Zn<sub>2</sub>InCl<sub>5</sub> (Fd-3m) by r2SCAN+rVV10 → density 3.24 g/cm³, energy above competing phases 8 meV/atom, cohesive energy 2.86 eV/atom
Na<sub>2</sub>YScTe<sub>4</sub> (P-3m1) by r2SCAN+rVV10 → energy of formation -1.48 eV/atom
Sc6Ti20WC26 (Fm-3m) by r2SCAN (remark: the magnetic order is undecided) → largest atomic moment 0.03 μB, magnetisation 0.02 T, size of the spin polarisation at Fermi level 1 %
Ni<sub>12</sub>Pd<sub>4</sub>B (Im-3m), (111) facet, slab: large by r2SCAN → adsorption energy of H2O by r2SCAN -0.59 eV, adsorption energy of NH3 by r2SCAN -1.24 eV, adsorption energy of H2O less that of NH3 by r2SCAN 0.65 eV